{"compound": "Fm-3m Cu(100) on I4/m XeIF7(001)", "method": "r2SCAN+rVV10", "remark": "this method failed a lab check: work of separation", "work of separation W_sep [J m-2]": 1.37}
{"compound": "RbLaSe2(10-14) (R-3m) on top of ZnTe(110) (F-43m)", "method": "r2SCAN+rVV10 with HSE06 band edges", "valence band offset (film relative to the substrate) [eV]": -0.760, "conduction band offset (film relative to the substrate) [eV]": 0.0765}
{"compound": "KErS2(0001) (R-3m) on top of MoSe2(0001) (P63/mmc), lattice match 2", "method": "r2SCAN+rVV10 with HSE06 band edges", "remark": "4f levels left out", "valence band offset (film relative to the substrate) [eV]": 0.734, "conduction band offset (film relative to the substrate) [eV]": 2.53}
{"compound": "Fm-3m Al(100) on Fd-3m MgIn2S4(100)", "method": "r2SCAN+rVV10 with HSE06 band edges", "remark": "this method failed a lab check: a barrier's change between two metals on one substrate", "Schottky barrier height for electrons [eV]": 0.172, "Schottky barrier height for holes [eV]": 2.55}
{"compound": "P42/mnm MgH2(100) on R-3m AgScO2(01-12)", "method": "r2SCAN+rVV10 with HSE06 band edges", "valence band offset (film relative to the substrate) [eV]": -0.604, "conduction band offset (film relative to the substrate) [eV]": 0.754}
{"compound": "Sc6N5", "space_group": "C2/m", "method": "r2SCAN", "energy released on reaction with solid Cu [eV per Cu atom]": 0.32, "first-step copper uptake by weight of starting material [%]": 18.7}
{"compound": "Pnnm FeAs2(001) on P63/mmc MoTe2(0001)", "method": "r2SCAN+rVV10 with HSE06 band edges", "valence band offset (film relative to the substrate) [eV]": 0.242, "conduction band offset (film relative to the substrate) [eV]": 0.357}
{"compound": "I4/mmm WSi2(001) on Fm-3m TiN(100)", "method": "r2SCAN+rVV10", "work of separation W_sep [J m-2]": 1.65, "shortest nearest-neighbor distance across the interface [Å]": 1.83, "contact potential difference Φ(film) − Φ(substrate) [eV]": 1.85}
{"compound": "Nb3Pt(111) (Pm-3n)/Ca2AsI(0001) (R-3m) interface", "method": "r2SCAN+rVV10", "shortest nearest-neighbor distance across the interface [Å]": 2.80, "interface dipole Δ [eV]": -0.0395}
{"compound": "interface of InAs with In0.25Al0.125Ga0.625As grown on In0.625Al0.375As(001)", "method": "HSE06 + SOC", "conduction band offset (second layer relative to the first layer) [eV]": 0.337, "valence band offset (first layer relative to the second layer) [eV]": 0.0463, "theoretical band gap of the first layer [eV]": 0.319, "theoretical band gap of the second layer [eV]": 0.702}
{"compound": "Al(110) (Fm-3m)/Co2MnGe(110) (Fm-3m) interface", "method": "r2SCAN+rVV10", "work of separation W_sep [J m-2]": 3.35, "shortest nearest-neighbor distance across the interface [Å]": 2.40, "contact potential difference Φ(film) − Φ(substrate) [eV]": -0.446}
{"compound": "K2PtS2(011) (Immm) on top of SnSe(010) (Cmcm)", "method": "r2SCAN+rVV10 with HSE06 band edges", "valence band offset (film relative to the substrate) [eV]": -0.240, "conduction band offset (film relative to the substrate) [eV]": 1.67}